Computed values

Crystal, Symmetry, System, Theory, net magnetization [μ_B/atom]
cubic InNi3, No. 221, +3.6% [110]/[001] shear strain, rVV10, 0.18
HoNiBi, F-43m, -, DFT (PBEsol), 1.27
monoclinic Cu3PbO4, No. 7, -, optPBE-vdW, 0.14
hexagonal CoTiGe, No. 189, +0.8% [0001] uniaxial strain, r2SCAN meta-GGA, 0.15